Computed values

* Cmcm Sr₃Sn₂O₇(100) on top of Fd-3m Ge(110), coincidence cell 2: r2SCAN+rVV10 with HSE06 band edges valence band offset (Sr₃Sn₂O₇ relative to Ge) -3.45 eV, conduction band offset (Sr₃Sn₂O₇ relative to Ge) 0.00689 eV
* Fm-3m Au(111) on P-421m BaS3(101), fit 2: r2SCAN+rVV10 (remark: this method failed a lab check: work of separation) work of separation (WoS) 0.905 J m-2